DFT results

Compound, Space group, System, Method, Remark, Result
(101)-oriented eta-Mn3N2 surface, -, 10.9 Å film, hybrid DFT (HSE06), not the ground state, work function 3.6 eV
Ba5Ga2Sb, Fmmm, "neutral Ba monovacancy (V_Ba) (site 1 of 3), 32-atom cell", r²SCAN+SOC, -, density of states within about 0.4 eV of the Fermi level 0.873 states/eV per atom
(001)-oriented RbTlAu2I4 surface, I222, 4.3 Å film, hybrid DFT (HSE06), -, electron affinity 2.5 eV
InGa2AlAs4, P-42m, "Mg substituting for In, 1 in 4", SCAN+rVV10, doubtful: it includes the strain energy of another functional's geometry, substitution energy 0.1 eV